Task: estimate the HISS + transition-state theory with r2SCAN prefactors result for amorphous indium gallium zinc oxide (In:Ga:Zn = 2:1:3 in atomic ratio) with interstitial hydrogen (model 7 (162 atoms/cell)) (remark: a learned potential made the glass; the activation energy is too high, to judge by measurements; the highest saddle's energy is only estimated).
Answer: log10 of the defect diffusion coefficient in cm²/s at 100 °C, with the Fermi level at the CBM and trapping at charge -1 -20.9, log10 of the defect diffusion coefficient in cm²/s at 200 °C, with the Fermi level at the CBM and trapping at charge -1 -16.7, log10 of the defect diffusion coefficient in cm²/s at 300 °C, with the Fermi level at the CBM and trapping at charge -1 -14.0 and log10 of the defect diffusion coefficient in cm²/s at 400 °C, with the Fermi level at the CBM and trapping at charge -1 -12.0